Relaxed structures from a DFT study of Ru(cod)(CO)3 adsorbed on Ru(0001) precovered with 7.5 CO per nm²

They can include metastable forms and reference structures, such as a clean host or a free molecule. Learned potentials proposed many of the starting structures, and made any amorphous part.

A slab (C23H12O15Ru101), relaxed in rev-vdW-DF2 with the first 50 atoms held:
151
Lattice="13.5531 0 0 -6.7765 11.7373 0 0 0 25" pbc="T T F"
Ru 0 1.565 6
Ru 2.711 1.565 6
Ru 5.421 1.565 6
Ru 8.132 1.565 6
Ru 10.842 1.565 6
Ru -1.355 3.912 6
Ru 1.355 3.912 6
Ru 4.066 3.912 6
Ru 6.777 3.912 6
Ru 9.487 3.912 6
Ru -2.711 6.26 6
Ru 0 6.26 6
Ru 2.711 6.26 6
Ru 5.421 6.26 6
Ru 8.132 6.26 6
Ru -4.066 8.607 6
Ru -1.355 8.607 6
Ru 1.355 8.607 6
Ru 4.066 8.607 6
Ru 6.776 8.607 6
Ru -5.421 10.955 6
Ru -2.711 10.955 6
Ru 0 10.955 6
Ru 2.711 10.955 6
Ru 5.421 10.955 6
Ru 1.355 0.782 8.138
Ru 4.066 0.782 8.138
Ru 6.777 0.782 8.138
Ru 9.487 0.782 8.138
Ru 12.198 0.782 8.138
Ru 0 3.13 8.138
Ru 2.711 3.13 8.138
Ru 5.421 3.13 8.138
Ru 8.132 3.13 8.138
Ru 10.843 3.13 8.138
Ru -1.355 5.477 8.138
Ru 1.355 5.477 8.138
Ru 4.066 5.477 8.138
Ru 6.777 5.477 8.138
Ru 9.487 5.477 8.138
Ru -2.711 7.825 8.138
Ru 0 7.825 8.138
Ru 2.711 7.825 8.138
Ru 5.421 7.825 8.138
Ru 8.132 7.825 8.138
Ru -4.066 10.172 8.138
Ru -1.355 10.172 8.138
Ru 1.355 10.172 8.138
Ru 4.066 10.172 8.138
Ru 6.777 10.172 8.138
Ru 8.147 1.563 10.242
Ru 2.689 6.237 10.249
Ru 8.142 6.25 10.235
Ru -2.718 6.259 10.239
Ru 0.002 6.261 10.232
Ru 1.359 8.616 10.247
Ru -5.419 10.944 10.227
Ru -0.004 1.575 10.259
Ru 2.701 1.565 10.259
Ru 5.416 1.566 10.259
Ru 10.831 1.561 10.286
Ru -1.361 3.912 10.26
Ru 1.374 3.921 10.276
Ru 4.056 3.904 10.273
Ru 6.765 3.917 10.256
Ru 9.489 3.913 10.252
Ru 5.431 6.258 10.266
Ru -4.062 8.623 10.263
Ru -1.351 8.601 10.263
Ru 4.078 8.593 10.252
Ru 6.77 8.607 10.257
Ru 0.008 10.943 10.262
Ru -2.712 10.951 10.27
Ru 2.695 10.953 10.26
Ru 5.423 10.951 10.269
Ru -0.014 3.124 12.323
Ru 5.455 3.114 12.329
Ru 9.482 5.471 12.305
Ru -1.322 10.153 12.348
Ru 1.312 0.772 12.363
Ru 4.086 0.798 12.397
Ru 6.819 0.773 12.38
Ru 12.242 0.774 12.365
Ru 10.843 3.148 12.373
Ru 8.141 3.166 12.418
Ru -1.36 5.445 12.412
Ru 1.376 5.478 12.36
Ru 4.03 5.473 12.445
Ru 6.799 5.476 12.367
Ru -2.717 7.809 12.389
Ru 0.029 7.831 12.406
Ru 2.734 7.816 12.385
Ru 5.43 7.813 12.357
Ru 8.116 7.833 12.423
Ru -4.11 10.182 12.401
Ru 1.368 10.165 12.375
Ru 6.772 10.18 12.371
Ru 9.495 0.79 12.463
Ru 4.098 10.145 12.458
Ru 2.712 3.073 12.659
C 10.879 1.654 13.801
C -2.849 11.012 13.811
C 2.676 4.777 13.928
C 5.41 5.845 13.891
C 2.74 10.825 13.859
C 1.204 2.132 14.042
C 5.42 10.005 13.975
C 4.164 2.32 14.053
C 6.966 0.757 14.275
C 8.242 3.618 14.263
C -1.364 5.128 14.284
C -2.832 7.716 14.281
C 3.023 7.841 14.275
C 7.857 7.826 14.297
C 0.105 8.064 14.289
O 0.242 2.771 14.491
O 5.154 2.914 14.503
O -1.959 10.49 14.506
Ru 2.736 1.068 14.706
O 11.061 1.62 14.98
O 2.59 10.829 15.038
O 2.486 4.941 15.091
O 5.526 5.942 15.063
O 5.549 9.97 15.148
H -5.237 10.311 15.196
H 0.107 0.408 15.45
O 7.04 0.746 15.427
O 8.308 3.857 15.393
O -1.37 4.964 15.428
O -2.88 7.65 15.433
O 7.71 7.83 15.444
O 3.199 7.863 15.412
O 0.133 8.205 15.435
C -4.948 11.038 15.959
C 0.976 0.388 16.11
H 3.546 3.202 16.284
H 4.909 1.258 16.351
H -3.26 9.859 16.483
C 3.055 2.272 16.58
C 3.87 1.124 16.66
H 1.221 3.308 16.822
C -3.949 10.559 16.971
C 1.76 2.486 17.316
C 0.861 1.24 17.355
H -0.188 1.554 17.455
C -3.144 11.701 17.609
H -4.487 9.966 17.735
H -2.168 11.31 17.929
H 1.091 0.617 18.232
H 1.984 2.844 18.339
H 3.135 0.338 18.516

A slab (C23H12O15Ru101), relaxed in rev-vdW-DF2 with the first 50 atoms held:
151
Lattice="13.5531 0 0 -6.7765 11.7373 0 0 0 25" pbc="T T F"
Ru 0 1.565 6
Ru 2.711 1.565 6
Ru 5.421 1.565 6
Ru 8.132 1.565 6
Ru 10.842 1.565 6
Ru -1.355 3.912 6
Ru 1.355 3.912 6
Ru 4.066 3.912 6
Ru 6.777 3.912 6
Ru 9.487 3.912 6
Ru -2.711 6.26 6
Ru 0 6.26 6
Ru 2.711 6.26 6
Ru 5.421 6.26 6
Ru 8.132 6.26 6
Ru -4.066 8.607 6
Ru -1.355 8.607 6
Ru 1.355 8.607 6
Ru 4.066 8.607 6
Ru 6.776 8.607 6
Ru -5.421 10.955 6
Ru -2.711 10.955 6
Ru 0 10.955 6
Ru 2.711 10.955 6
Ru 5.421 10.955 6
Ru 1.355 0.782 8.138
Ru 4.066 0.782 8.138
Ru 6.777 0.782 8.138
Ru 9.487 0.782 8.138
Ru 12.198 0.782 8.138
Ru 0 3.13 8.138
Ru 2.711 3.13 8.138
Ru 5.421 3.13 8.138
Ru 8.132 3.13 8.138
Ru 10.843 3.13 8.138
Ru -1.355 5.477 8.138
Ru 1.355 5.477 8.138
Ru 4.066 5.477 8.138
Ru 6.777 5.477 8.138
Ru 9.487 5.477 8.138
Ru -2.711 7.825 8.138
Ru 0 7.825 8.138
Ru 2.711 7.825 8.138
Ru 5.421 7.825 8.138
Ru 8.132 7.825 8.138
Ru -4.066 10.172 8.138
Ru -1.355 10.172 8.138
Ru 1.355 10.172 8.138
Ru 4.066 10.172 8.138
Ru 6.777 10.172 8.138
Ru 8.153 1.554 10.234
Ru 10.839 1.57 10.225
Ru 4.066 3.903 10.249
Ru 0 6.264 10.237
Ru 6.767 8.616 10.244
Ru 0.005 1.573 10.259
Ru 2.702 1.564 10.251
Ru 5.42 1.569 10.277
Ru -1.347 3.912 10.256
Ru 1.354 3.918 10.25
Ru 6.764 3.905 10.252
Ru 9.502 3.911 10.259
Ru 8.134 6.246 10.251
Ru -2.709 6.272 10.267
Ru 2.715 6.263 10.254
Ru 5.425 6.263 10.258
Ru -4.067 8.595 10.271
Ru -1.363 8.579 10.273
Ru 1.355 8.599 10.27
Ru 4.054 8.606 10.289
Ru 5.431 10.948 10.261
Ru -5.418 10.955 10.268
Ru -2.707 10.965 10.255
Ru 0.007 10.959 10.261
Ru 2.715 10.968 10.26
Ru 1.358 0.785 12.342
Ru 5.423 3.134 12.338
Ru 6.768 5.497 12.3
Ru 9.466 5.463 12.319
Ru -1.344 10.167 12.308
Ru 12.177 0.748 12.396
Ru 4.085 0.795 12.363
Ru 6.79 0.78 12.402
Ru 9.464 0.769 12.361
Ru -0.007 3.134 12.396
Ru 2.734 3.108 12.408
Ru 10.819 3.12 12.397
Ru 8.094 3.154 12.399
Ru -1.34 5.518 12.412
Ru 1.382 5.501 12.402
Ru 4.117 5.474 12.424
Ru 0.016 7.808 12.375
Ru 2.719 7.82 12.434
Ru 5.467 7.814 12.383
Ru 8.09 7.792 12.378
Ru 6.792 10.135 12.399
Ru -4.023 10.192 12.374
Ru 4.102 10.171 12.381
Ru -2.781 7.864 12.55
Ru 1.356 10.202 12.465
C 4.151 8.649 13.797
C 5.435 1.013 13.916
C 1.091 8.793 13.896
C -5.385 10.765 13.85
C 1.597 11.569 13.949
C 9.071 7.021 14.049
C -2.583 9.308 14.03
C 11.907 0.28 14.22
C 7.655 3.288 14.245
C 4.697 5.46 14.229
C 2.93 2.845 14.28
C -0.021 2.972 14.293
C 10.584 3.113 14.284
C 1.62 5.616 14.285
C -1.417 5.949 14.257
O 1.34 0.13 14.446
O 9.181 5.868 14.486
O -1.574 9.872 14.475
Ru -4.455 8.924 14.689
O 4.172 8.616 14.992
O 8.429 0.018 15.114
O 5.394 1.077 15.095
O 1.07 8.603 15.064
O 11.783 0.064 15.352
O 3.032 2.714 15.423
O -0.026 2.882 15.444
O 10.475 3.122 15.434
O 7.412 3.382 15.371
O 5 5.451 15.351
O 1.733 5.67 15.432
O -1.438 6.131 15.402
H 6.949 7.213 15.383
H 6.447 9.511 15.422
C 7.543 7.825 16.068
C 7.232 9.182 16.106
H -2.872 10.688 16.093
H -2.337 8.376 16.372
C -3.67 10.046 16.477
C -3.353 8.678 16.642
H 8.547 6.084 16.745
H 1.922 0.042 16.784
C 8.267 7.067 17.146
C 7.479 10.067 17.306
C -4.722 10.795 17.252
H 6.666 10.805 17.365
C -4.032 7.785 17.669
H 7.551 6.865 17.966
H -3.308 7.031 18.008
H 7.408 9.445 18.213
H -4.342 10.989 18.273
H -4.274 8.4 18.551

A slab (C23H12O15Ru101), relaxed in rev-vdW-DF2 with the first 50 atoms held:
151
Lattice="13.5531 0 0 -6.7765 11.7373 0 0 0 25" pbc="T T F"
Ru 0 1.565 6
Ru 2.711 1.565 6
Ru 5.421 1.565 6
Ru 8.132 1.565 6
Ru 10.842 1.565 6
Ru -1.355 3.912 6
Ru 1.355 3.912 6
Ru 4.066 3.912 6
Ru 6.777 3.912 6
Ru 9.487 3.912 6
Ru -2.711 6.26 6
Ru 0 6.26 6
Ru 2.711 6.26 6
Ru 5.421 6.26 6
Ru 8.132 6.26 6
Ru -4.066 8.607 6
Ru -1.355 8.607 6
Ru 1.355 8.607 6
Ru 4.066 8.607 6
Ru 6.776 8.607 6
Ru -5.421 10.955 6
Ru -2.711 10.955 6
Ru 0 10.955 6
Ru 2.711 10.955 6
Ru 5.421 10.955 6
Ru 1.355 0.782 8.138
Ru 4.066 0.782 8.138
Ru 6.777 0.782 8.138
Ru 9.487 0.782 8.138
Ru 12.198 0.782 8.138
Ru 0 3.13 8.138
Ru 2.711 3.13 8.138
Ru 5.421 3.13 8.138
Ru 8.132 3.13 8.138
Ru 10.843 3.13 8.138
Ru -1.355 5.477 8.138
Ru 1.355 5.477 8.138
Ru 4.066 5.477 8.138
Ru 6.777 5.477 8.138
Ru 9.487 5.477 8.138
Ru -2.711 7.825 8.138
Ru 0 7.825 8.138
Ru 2.711 7.825 8.138
Ru 5.421 7.825 8.138
Ru 8.132 7.825 8.138
Ru -4.066 10.172 8.138
Ru -1.355 10.172 8.138
Ru 1.355 10.172 8.138
Ru 4.066 10.172 8.138
Ru 6.777 10.172 8.138
Ru 8.146 1.558 10.243
Ru 9.485 3.919 10.239
Ru -2.719 6.26 10.242
Ru 0.003 6.259 10.232
Ru 1.361 8.619 10.247
Ru 4.077 8.6 10.248
Ru -5.417 10.952 10.225
Ru -0.001 1.574 10.256
Ru 2.704 1.56 10.258
Ru 5.416 1.564 10.26
Ru 10.834 1.56 10.283
Ru -1.365 3.912 10.256
Ru 1.374 3.921 10.275
Ru 4.06 3.906 10.274
Ru 6.77 3.914 10.256
Ru 2.694 6.233 10.251
Ru 8.143 6.249 10.251
Ru 5.422 6.258 10.259
Ru -4.068 8.614 10.267
Ru -1.347 8.602 10.259
Ru 6.771 8.595 10.274
Ru 0.011 10.942 10.267
Ru -2.705 10.954 10.254
Ru 2.697 10.951 10.265
Ru 5.419 10.96 10.255
Ru -0.017 3.122 12.323
Ru 5.457 3.115 12.333
Ru -1.325 10.149 12.343
Ru 1.309 0.768 12.356
Ru 4.085 0.8 12.4
Ru 6.815 0.76 12.389
Ru 12.242 0.773 12.354
Ru 8.145 3.131 12.403
Ru 10.843 3.136 12.37
Ru -1.369 5.442 12.407
Ru 1.374 5.48 12.357
Ru 4.033 5.466 12.448
Ru 9.492 5.468 12.373
Ru -2.715 7.821 12.389
Ru 0.029 7.826 12.406
Ru 2.733 7.813 12.385
Ru 5.428 7.851 12.352
Ru 8.139 7.879 12.365
Ru -4.124 10.164 12.395
Ru 1.375 10.161 12.378
Ru 6.793 10.157 12.37
Ru 9.501 0.786 12.47
Ru 6.766 5.482 12.458
Ru 4.112 10.135 12.452
Ru 2.71 3.07 12.657
C 10.905 1.657 13.807
C 8.097 6.246 13.811
C -2.862 11.006 13.797
C 2.648 4.757 13.923
C 5.471 9.723 13.939
C 2.785 10.838 13.858
C 1.187 2.115 14.043
C 5.399 5.734 13.977
C 4.157 2.285 14.056
C 6.902 0.611 14.282
C 8.21 3.268 14.303
C -1.434 5.146 14.282
C -2.874 7.822 14.281
C 2.972 7.807 14.28
C 0.071 8.06 14.29
O 0.232 2.764 14.492
O 5.148 2.875 14.51
O -1.979 10.481 14.497
Ru 2.713 1.046 14.704
O 11.098 1.598 14.983
O 8.23 6.38 14.986
O 2.637 10.824 15.037
O 2.448 4.928 15.084
O 5.375 5.881 15.145
O 5.597 9.619 15.111
H -5.152 10.209 15.21
H 0.114 0.263 15.385
O 6.943 0.527 15.432
O -1.468 4.989 15.426
O -2.945 7.799 15.433
O 3.116 7.821 15.421
O 0.081 8.203 15.436
O 8.255 3.345 15.452
C -4.909 10.973 15.958
C 0.968 0.294 16.067
H 3.418 3.217 16.269
H 4.858 1.32 16.387
H -3.17 9.9 16.532
C 2.962 2.27 16.57
C 3.818 1.158 16.681
H 1.093 3.246 16.803
C -3.908 10.562 16.998
C 0.784 1.159 17.297
C 1.649 2.432 17.289
H -0.276 1.446 17.35
C 3.595 0.01 17.646
H -4.43 9.943 17.754
H -2.203 11.405 18.013
H 0.991 0.548 18.188
H 1.848 2.777 18.322
H 3.046 0.38 18.524

A slab (C23H12O15Ru101), relaxed in rev-vdW-DF2 with the first 50 atoms held:
151
Lattice="13.5531 0 0 -6.7765 11.7373 0 0 0 25" pbc="T T F"
Ru 0 1.565 6
Ru 2.711 1.565 6
Ru 5.421 1.565 6
Ru 8.132 1.565 6
Ru 10.842 1.565 6
Ru -1.355 3.912 6
Ru 1.355 3.912 6
Ru 4.066 3.912 6
Ru 6.777 3.912 6
Ru 9.487 3.912 6
Ru -2.711 6.26 6
Ru 0 6.26 6
Ru 2.711 6.26 6
Ru 5.421 6.26 6
Ru 8.132 6.26 6
Ru -4.066 8.607 6
Ru -1.355 8.607 6
Ru 1.355 8.607 6
Ru 4.066 8.607 6
Ru 6.776 8.607 6
Ru -5.421 10.955 6
Ru -2.711 10.955 6
Ru 0 10.955 6
Ru 2.711 10.955 6
Ru 5.421 10.955 6
Ru 1.355 0.782 8.138
Ru 4.066 0.782 8.138
Ru 6.777 0.782 8.138
Ru 9.487 0.782 8.138
Ru 12.198 0.782 8.138
Ru 0 3.13 8.138
Ru 2.711 3.13 8.138
Ru 5.421 3.13 8.138
Ru 8.132 3.13 8.138
Ru 10.843 3.13 8.138
Ru -1.355 5.477 8.138
Ru 1.355 5.477 8.138
Ru 4.066 5.477 8.138
Ru 6.777 5.477 8.138
Ru 9.487 5.477 8.138
Ru -2.711 7.825 8.138
Ru 0 7.825 8.138
Ru 2.711 7.825 8.138
Ru 5.421 7.825 8.138
Ru 8.132 7.825 8.138
Ru -4.066 10.172 8.138
Ru -1.355 10.172 8.138
Ru 1.355 10.172 8.138
Ru 4.066 10.172 8.138
Ru 6.777 10.172 8.138
Ru -0.008 1.554 10.246
Ru 5.425 1.573 10.249
Ru 10.852 1.565 10.249
Ru 4.081 8.612 10.225
Ru -5.407 10.965 10.223
Ru -2.699 10.95 10.241
Ru 2.694 10.957 10.243
Ru 2.712 1.568 10.261
Ru 8.131 1.586 10.252
Ru -1.363 3.918 10.252
Ru 1.361 3.894 10.258
Ru 4.079 3.931 10.297
Ru 6.779 3.9 10.281
Ru 9.461 3.902 10.251
Ru -2.694 6.27 10.255
Ru 0 6.266 10.262
Ru 2.696 6.267 10.254
Ru 5.414 6.258 10.253
Ru 8.131 6.269 10.25
Ru -4.058 8.605 10.253
Ru -1.34 8.606 10.308
Ru 1.351 8.602 10.268
Ru 6.784 8.604 10.265
Ru -0.007 10.938 10.257
Ru 5.418 10.964 10.283
Ru 12.196 0.796 12.322
Ru 2.725 3.116 12.341
Ru -1.383 5.456 12.329
Ru 8.126 7.818 12.346
Ru 1.371 10.181 12.333
Ru 1.323 0.753 12.406
Ru 4.079 0.787 12.402
Ru 6.786 0.779 12.402
Ru 9.523 0.763 12.395
Ru -0.025 3.099 12.385
Ru 5.412 3.113 12.382
Ru 8.127 3.139 12.397
Ru 10.81 3.136 12.405
Ru 1.342 5.437 12.382
Ru 3.981 5.525 12.428
Ru 6.763 5.504 12.449
Ru 9.498 5.523 12.397
Ru -2.715 7.828 12.378
Ru 2.767 7.844 12.352
Ru 5.424 7.817 12.39
Ru -4.092 10.124 12.399
Ru 4.107 10.148 12.361
Ru -1.358 10.192 12.377
Ru 6.768 10.172 12.357
Ru 0.04 7.803 12.627
C 6.737 4.007 13.825
C -1.395 8.678 13.845
C 6.625 6.929 13.908
C 5.46 9.902 13.906
C 2.809 4.822 13.964
C 0.007 6.13 13.966
C 1.688 8.57 13.989
C 9.941 0.404 14.218
C 9.588 6.031 14.233
C -4.35 9.62 14.22
C 1.041 0.428 14.256
C 6.934 0.661 14.296
C 4 0.842 14.299
C -0.09 3.009 14.274
C 10.477 3.242 14.275
O 2.823 3.73 14.544
O -1.023 5.619 14.457
O 1.634 9.717 14.471
Ru 1.824 6.668 14.692
O 6.693 3.799 15
O -1.544 8.834 15.022
O 6.716 7.11 15.076
O 5.484 9.887 15.089
O 10.153 0.244 15.344
H 4.536 6.268 15.338
O -4.487 9.36 15.339
O 0.883 0.264 15.389
O 7.018 0.586 15.444
O -0.136 2.951 15.427
O 10.314 3.294 15.418
O 9.63 6.287 15.359
O 3.951 0.883 15.451
H 3.769 8.485 15.48
C 3.725 6.452 16.044
C 3.273 7.768 16.133
H -0.462 7.163 16.158
H 0.405 4.962 16.302
C 0.569 7.068 16.506
H 3.804 4.416 16.641
C 1.075 5.758 16.629
H 0.666 9.172 16.761
C 3.547 5.387 17.087
C 1.056 8.274 17.263
C 2.587 8.36 17.346
H 2.891 9.414 17.43
C 2.119 5.337 17.645
H 4.293 5.558 17.887
H 1.896 4.311 17.971
H 2.962 7.852 18.248
H 0.6 8.271 18.272
H 2.024 5.974 18.538

A slab (C23H12O15Ru101), relaxed in rev-vdW-DF2 with the first 50 atoms held:
151
Lattice="13.5531 0 0 -6.7765 11.7373 0 0 0 25" pbc="T T F"
Ru 0 1.565 6
Ru 2.711 1.565 6
Ru 5.421 1.565 6
Ru 8.132 1.565 6
Ru 10.842 1.565 6
Ru -1.355 3.912 6
Ru 1.355 3.912 6
Ru 4.066 3.912 6
Ru 6.777 3.912 6
Ru 9.487 3.912 6
Ru -2.711 6.26 6
Ru 0 6.26 6
Ru 2.711 6.26 6
Ru 5.421 6.26 6
Ru 8.132 6.26 6
Ru -4.066 8.607 6
Ru -1.355 8.607 6
Ru 1.355 8.607 6
Ru 4.066 8.607 6
Ru 6.776 8.607 6
Ru -5.421 10.955 6
Ru -2.711 10.955 6
Ru 0 10.955 6
Ru 2.711 10.955 6
Ru 5.421 10.955 6
Ru 1.355 0.782 8.138
Ru 4.066 0.782 8.138
Ru 6.777 0.782 8.138
Ru 9.487 0.782 8.138
Ru 12.198 0.782 8.138
Ru 0 3.13 8.138
Ru 2.711 3.13 8.138
Ru 5.421 3.13 8.138
Ru 8.132 3.13 8.138
Ru 10.843 3.13 8.138
Ru -1.355 5.477 8.138
Ru 1.355 5.477 8.138
Ru 4.066 5.477 8.138
Ru 6.777 5.477 8.138
Ru 9.487 5.477 8.138
Ru -2.711 7.825 8.138
Ru 0 7.825 8.138
Ru 2.711 7.825 8.138
Ru 5.421 7.825 8.138
Ru 8.132 7.825 8.138
Ru -4.066 10.172 8.138
Ru -1.355 10.172 8.138
Ru 1.355 10.172 8.138
Ru 4.066 10.172 8.138
Ru 6.777 10.172 8.138
Ru 10.842 1.545 10.249
Ru -0.007 1.572 10.23
Ru -1.345 3.915 10.245
Ru 9.483 3.919 10.241
Ru -2.71 6.257 10.245
Ru 5.416 6.255 10.236
Ru 8.149 6.262 10.238
Ru 4.051 8.6 10.242
Ru -5.417 10.95 10.24
Ru -2.711 10.956 10.234
Ru -0.003 10.974 10.24
Ru 2.708 1.56 10.258
Ru 5.427 1.555 10.268
Ru 8.124 1.56 10.303
Ru 1.344 3.909 10.266
Ru 4.065 3.91 10.257
Ru 6.784 3.905 10.251
Ru -0.002 6.258 10.274
Ru 2.715 6.267 10.253
Ru -4.058 8.599 10.265
Ru -1.359 8.593 10.254
Ru 1.361 8.601 10.264
Ru 6.766 8.587 10.28
Ru 2.715 10.961 10.256
Ru 5.415 10.959 10.264
Ru -0.011 3.151 12.344
Ru 2.71 3.168 12.296
Ru -0.02 7.822 12.329
Ru 6.788 10.187 12.327
Ru 1.367 0.76 12.449
Ru 9.494 0.783 12.395
Ru 10.854 3.125 12.379
Ru 5.391 3.158 12.353
Ru 8.151 3.154 12.386
Ru -1.339 5.433 12.354
Ru 4.03 5.411 12.415
Ru 9.465 5.443 12.447
Ru 1.394 5.455 12.379
Ru -2.717 7.831 12.437
Ru 2.659 7.765 12.447
Ru 5.44 7.837 12.443
Ru -4.061 10.204 12.38
Ru -1.352 10.167 12.387
Ru 1.34 10.195 12.387
Ru 4.033 0.774 12.45
Ru 6.758 0.782 12.473
Ru 12.185 0.764 12.461
Ru 6.789 5.433 12.466
Ru 8.11 7.865 12.453
Ru 4.053 10.203 12.469
C 8.157 1.625 13.836
C -2.687 6.225 13.809
C 3.983 8.62 13.757
C 0.067 1.493 13.863
C 5.237 1.635 13.854
C 5.409 5.698 13.874
C 6.749 8.55 13.871
C -4.047 8.672 13.859
C 2.638 0.298 13.992
C 8.15 5.132 14.019
C 4.468 11.485 14.032
C 1.333 7.127 14.174
C 10.903 3.126 14.287
C -1.414 10.172 14.292
C 1.498 10.281 14.283
H 0.987 4.353 14.45
O 0.247 7.62 14.487
H 3.231 3.697 14.844
Ru 2.945 6.397 14.915
O 8.231 1.641 15.022
O 0.05 1.771 15.02
O 5.29 1.85 15.025
O -2.483 6.176 14.982
O 3.875 8.356 14.971
O -4.017 8.731 15.042
O 6.726 8.866 15.014
O 5.218 5.833 15.069
O 2.672 0.203 15.166
O 8.157 5.047 15.193
O 4.42 11.541 15.206
O 10.929 3.131 15.437
C 1.437 4.711 15.393
O -1.456 10.185 15.442
O 1.605 10.316 15.43
C 2.749 4.295 15.635
H -0.406 5.639 15.874
C 0.421 5.147 16.402
H 1.869 8.036 16.803
H -0.018 4.237 16.855
H 4.03 3.265 16.994
C 3.298 4.084 17.038
C 2.102 6.977 16.952
C 3.452 6.635 17.084
H 4.184 7.448 17.05
H 5.048 5.291 17.46
C 0.982 6.099 17.47
C 3.967 5.334 17.644
H 2.47 3.731 17.673
H 0.167 6.74 17.834
H 1.351 5.531 18.337
H 3.84 5.339 18.742
